When P substituting for Mg in rock-salt MgSe (Fm-3m) (1 in 16) is calculated with GW (G0W0@HSE06) (remark: doubtful), the calculated maximum gap around the Fermi energy is 1.480 eV. In experiments on undoped MgSe (zinc blende, F-43m), the band gap is 4.05 eV (300 K).
We ran r2SCAN on Se_P in N2PSbTi4 (P-6m2, no. 187) (1 in 4) and found that its energy of substitution is -0.06 eV.
When VMo2NbS8 (Cm) is calculated with rVV10, the D(E) averaged from about 0.4 eV below to about 0.4 eV above E_F is 0.575 states/eV per atom.
When the (11-20) surface of As2CuY2 (P63/mmc, no. 194) (6.1 Å film) is calculated with r2SCAN, the D(E) averaged from about 0.2 eV below to about 0.2 eV above E_F is 0.443 states/eV per atom.
When BaCu2GaS4 (I-42m, no. 121) is calculated with r2SCAN+SOC, the D(E) averaged from about 0.4 eV below to about 0.4 eV above E_F is 0.417 states/eV per atom.
When a 2D sheet of STeW (R3m, no. 160) (1 layer) is calculated with LDA, the hole eff. mass (directional harmonic avg.) is 4.667 m_e.
When a 2D sheet of AgHS (Aem2, no. 39) (4 layers) is calculated with rVV10, the cleavage energy is 0.45 J/m².
We ran vdW-DF2 on BrClGeI2Rb2 (Immm, no. 71) and found that its hole eff. mass (directional harmonic avg.) is 0.408 m_e, its VRH shear modulus G is 6.93 GPa, its modulus of elasticity (Hill average) is 18.21 GPa, its Poisson's ratio (Voigt–Reuss–Hill average) is 0.314, its longitudinal sound velocity v_l (polycrystalline) is 2.682 km/s and its isotropic aggregate V_S is 1.396 km/s.
When Pt_Al in A15 triniobium aluminide (25% Pt) is calculated with MS-B86bl, the D(E) averaged from about 0.4 eV below to about 0.4 eV above E_F is 1.019 states/eV per atom.
We ran PET-OMat-S (machine-learned potential) on BaIr (P63/mmc) and found that its cell volume per atom is 38.5 Å³ per atom.
We ran MN15 on O3SSn2 (R-3m, no. 166) (remark: doubtful: it includes the strain energy of another functional's geometry) and found that its energy of mixing ΔE_mix (reference states: SnS2 and SnO2, both in space group Fd-3m) is -14.58 meV per atom.
When ScTi5Zn7 (R3m, no. 160) is calculated with MACE-MPA-0 (machine-learned potential), the cell volume per atom is 15.9 Å³ per atom.
We ran LDA on C2CrSc2 (C2/m, no. 12) and found that its D(E) averaged from about 0.2 eV below to about 0.2 eV above E_F is 0.650 states/eV per atom.
When the (110) surface of Ni5Pt4 (C2/m, no. 12) (6.7 Å film) is calculated with PBEsol, the work function is 5.29 eV.
When ordered Zr0.5Ti1.5Ge (Fmm2, no. 42) is calculated with PBEsol (remark: doubtful: it relaxed to a cell whose proportions differ from the given one's by over 8%), the bulk modulus K is 135 GPa.
When neutral Ga_As (site 3 of 5) in As5Ga7PSb (Cm, no. 8) (42-atom cell, from the pure elements) is calculated with PET-MAD-S 1.6 (machine-learned potential), the E_form is 1.91 eV.
We ran LAK on Sc4Pd4SnPb (P4/m) (remark: doubtful: it includes the strain energy of another functional's geometry) and found that its formation enthalpy is -0.70 eV atom⁻¹.
We ran PET-OMat-S (machine-learned potential) on BCaN3Sr2 (P4/mmm, no. 123) and found that its VRH shear modulus G is 28.44 GPa, its modulus of elasticity (Hill average) is 74.96 GPa, its elastic tensor component C11 is 139.1 GPa, its elastic tensor component C12 is 29.06 GPa, its elastic tensor component C13 is 42.60 GPa and its elastic tensor component C33 is 112.2 GPa.
When Cu3MoNi3Ru (Pmm2, no. 25) is calculated with vdW-DF2, the D(E) averaged from about 0.4 eV below to about 0.4 eV above E_F is 1.302 states/eV per atom and the energy of mixing ΔE_mix (reference states: MoRu4Ni3 and MoCu4Ni3, both in space group Pmm2) is 74.17 meV per atom.
When BrHIY (P63mc, no. 186) is calculated with mTASK, the hole eff. mass (directional harmonic avg.) is 2.178 m_e.
When the (001) surface of Al2Pd5 (C2/c, no. 15) (7.1 Å film) is calculated with BEEF-vdW, the calculated band gap E_g is 0.00 eV.
We ran SevenNet-0 (machine-learned potential) on Na substituting for Ca in Ca2Al2O5 (Ima2) (1 in 8) and found that its energy of substitution is 3.42 eV.
We ran optB86b-vdW on As_N (site 4 of 6) in CN6NbW6 (P3m1, no. 156) (16.7% As) and found that its D(E) averaged from about 0.4 eV below to about 0.4 eV above E_F is 0.418 states/eV per atom.
When N2SrZr (Imma, no. 74) is calculated with optB86b-vdW (remark: doubtful: it includes the strain energy of another functional's geometry), the formation enthalpy is -1.33 eV atom⁻¹.